When a C atom (in C2H6Al; bonded to 3 H and Al; one of 2 alike) of reacted AlMe3 (split into C2H6AlCl (with Cl from the slab, with no bond to the surface) and CH3 (on Si)) on SiO2(101) (α-cristobalite, 4.9 Cl nm⁻²) (coverage 0.61 per nm²) is calculated with PBEsol ΔSCF on r2SCAN+rVV10 geometries (remark: its lab check passed, but had no case like this; other products may be lower), the E_B(C 1s) (adsorbate-free surface E_vac = 0, calibrated to one experimental line) is 289.08 eV.

We ran r2SCAN ΔSCF on r2SCAN+rVV10 geometries on a C atom (bonded to O and Co; one of 5 alike) of intact adsorbed dicobalt hexacarbonyl tert-butylacetylene on bare m-HfO2(-111) surface (coverage 0.76 per nm²) (remark: its lab check passed, but had no case like this; at best metastable, as a reacted form is lower; less sure, as electrons probably drifted into a level that the hole pulls down) and found that its E_B(C 1s) (adsorbate-free surface E_vac = 0, calibrated to one experimental line) is 292.21 eV.

We ran HSE06 ΔSCF on r2SCAN+rVV10 geometries on a C atom (bonded to 3 H and N; the lower in binding energy of 2 such) of intact adsorbed 1,3-dimethylimidazol-2-ylidene on OH-terminated m-ZrO2(-111) (4.5 bridging OH nm⁻²) (coverage 0.75 per nm²) (remark: its lab check passed, but had no case like this; a bond of the surface opens) and found that its E_B(C 1s) (adsorbate-free surface E_vac = 0, calibrated to one experimental line) is 290.94 eV.

When a C atom (bonded to 3 H and C; C-C 1.53 Å; one of 2 alike) of intact adsorbed AlEt3 on β-Si3N4(0001) surface with 6.0 OH and 6.0 NH groups per nm² (coverage 0.67 per nm²) is calculated with r2SCAN ΔSCF on r2SCAN+rVV10 geometries (remark: its lab check passed, but had no case like this; the surface is metastable, as it has a lower form), the E_B(C 1s) (adsorbate-free surface E_vac = 0, calibrated to one experimental line) is 289.73 eV.